First-principles data

Pt2Cu2Zn (R-3m) by DFT-PBEsol -> density of states within about 0.2 eV of the Fermi level 0.456 states/eV per atom
La2Au3Al4Ge (P-4m2), -3% uniaxial strain along [100] by r²SCAN-L -> density of states within about 0.2 eV of the Fermi level 0.384 states/eV per atom
Ti2SiAsTe2 (P-4m2) by BEEF-vdW -> density of states within about 0.2 eV of the Fermi level 0.364 states/eV per atom, shear modulus (Hill average) 27.52 GPa, Young's modulus (Hill average) 67.43 GPa, elastic constant C11 148.6 GPa, elastic constant C12 42.28 GPa, elastic constant C13 14.16 GPa
ordered Ta1.5Nb0.5WAg (Pmm2), at 12 GPa by DFT (r2SCAN) -> density of states within about 0.2 eV of the Fermi level 0.769 states/eV per atom
TiIr2Ga (I4/mmm) by DFT (LDA) -> density of states within about 0.2 eV of the Fermi level 0.256 states/eV per atom, mean Fermi velocity 7.208 10⁵ m/s
SmIr3B (Pm-3m) by DFT (r2SCAN) -> density of states within about 0.2 eV of the Fermi level 1.634 states/eV per atom, spin polarisation near the Fermi level 69.60 %, largest spin moment on one atom 5.040 μB
Tm2PdPtP2 (P-4m2) by DFT (r2SCAN) (remark: doubtful: the average over energy may be far from the value at the Fermi level itself, and can even change the other way) -> density of states within about 0.2 eV of the Fermi level 1.018 states/eV per atom
Ti2AlC MAX phase (P6_3/mmc) by DFT (LDA) -> density of states within about 0.2 eV of the Fermi level 0.347 states/eV per atom
Cu2PbTe3 (Imm2) by DFT (r2SCAN) -> density of states within about 0.2 eV of the Fermi level 0.534 states/eV per atom
La2PdPtGe2N2 (P-4m2), +1.6% [110] uniaxial strain, lateral dimensions fixed by TM -> density of states within about 0.2 eV of the Fermi level 0.411 states/eV per atom
MnCo3Pt2Ni2 (P-4m2), at 4 GPa by WC -> density of states within about 0.2 eV of the Fermi level 1.058 states/eV per atom, spin polarisation near the Fermi level -23.98 %, largest spin moment on one atom 3.166 μB
Ru3Ni (Pmm2) by DFT (r2SCAN) -> density of states within about 0.2 eV of the Fermi level 0.982 states/eV per atom, mean Fermi velocity 3.643 10⁵ m/s